Computed values

Q: What does TPSS give for Hf substituting for Ta in TaP (space group P-6m2) (under -1.2% of biaxial strain in the (0001) plane, 1 in 18) (remark: doubtful: it includes the strain energy of another functional's geometry)?
A: The energy of substitution is -0.24 eV.

Task: estimate the PBEsol result for a fluorine atom occupying an oxygen lattice site (F_O) (next to 1 Nb and 1 Ti) in tetragonal NbO6Pb2Ti (space group No. 123) (sublattice concentration 1/18) (remark: doubtful).
Answer: energy of substitution 0.33 eV

Task: estimate the RPBE result for a nitrogen atom occupying a carbon lattice site (N_C) (next to 3 Si and 1 Ta) in hexagonal C2SiTa (space group No. 186) (sublattice concentration 1/16) (remark: doubtful: it includes the strain energy of another functional's geometry).
Answer: energy of substitution -0.44 eV

Q: What does LDA give for Bi substituting for W in NbWS2Se2 (space group P-6m2) (1 in 4) (remark: doubtful: it includes the strain energy of another functional's geometry)?
A: The energy of substitution is 4.61 eV.

Task: estimate the PBE result for a phosphorus atom occupying a sulfur lattice site (P_S) (site 2 of 4) in monoclinic Cs6S6SnZn (space group No. 8) (sublattice concentration 1/12) (remark: doubtful: it includes the strain energy of another functional's geometry).
Answer: energy of substitution 2.33 eV

Q: What does r2SCAN+rVV10 give for a selenium atom occupying a nitrogen lattice site (Se_N) (site 2 of 6) in monoclinic AlB5N6 (space group No. 8) (sublattice concentration 1/18) (remark: doubtful: it includes the strain energy of another functional's geometry)?
A: The energy of substitution is 4.80 eV.

Task: estimate the RPBE result for Sb substituting for Cd in CdZn3Se4 (space group P-43m) (1 in 4) (remark: doubtful: it includes the strain energy of another functional's geometry).
Answer: energy of substitution 2.81 eV

Q: What does r2SCAN give for a germanium atom occupying an aluminum lattice site (Ge_Al) in tetragonal AlCaLaO4 (space group No. 107) (sublattice concentration 1/5)?
A: The energy of substitution is 6.09 eV.

Q: What does LDA give for an antimony atom occupying a germanium lattice site (Sb_Ge) (next to 3 Co and 6 Ti) in trigonal Co3Ge2SiTi3 (space group No. 143) (sublattice concentration 1/6) (remark: doubtful: it includes the strain energy of another functional's geometry)?
A: The energy of substitution is 0.95 eV.

Q: What does r2SCAN+SOC give for a phosphorus atom occupying a selenium lattice site (P_Se) in hexagonal MoNbS2Se2 (space group No. 187) (sublattice concentration 1/8) (remark: doubtful: it includes the strain energy of another functional's geometry)?
A: The energy of substitution is 1.48 eV.

Q: What does LDA give for a molybdenum atom occupying a niobium lattice site (Mo_Nb) in orthorhombic B2NbTi (space group No. 38) (sublattice concentration 1/7) (remark: doubtful: it includes the strain energy of another functional's geometry)?
A: The energy of substitution is -0.04 eV.

Task: estimate the PET-OMat-S (machine-learned potential) result for a tellurium atom occupying a phosphorus lattice site (Te_P) in orthorhombic AlP (space group No. 44) (biaxial ε∥ = +0.8% on (110), doping level 1/16).
Answer: energy of substitution 0.83 eV

Q: What does PBE give for a lithium atom occupying a lead lattice site (Li_Pb) (site 3 of 3) in tetragonal O9Pb3Ti2Zr (space group No. 99) (sublattice concentration 1/6)?
A: The energy of substitution is 0.11 eV.

Q: What does PBE give for a tin atom occupying a titanium lattice site (Sn_Ti) (next to 4 C and 2 N) in tetragonal CNTi2 (space group No. 123) (sublattice concentration 1/16)?
A: The energy of substitution is 6.63 eV.

Q: What does PBE give for an iron atom occupying an aluminum lattice site (Fe_Al) in tetragonal AlCo (space group No. 123) (biaxial ε∥ = -0.5% on (001), doping level 1/16)?
A: The energy of substitution is 1.38 eV.

Task: estimate the PBEsol result for a zinc atom occupying a silicon lattice site (Zn_Si) (next to 2 Mo, 4 Pt and 2 Si) in orthorhombic MoPt2Si3 (space group No. 26) (sublattice concentration 1/12).
Answer: energy of substitution 1.05 eV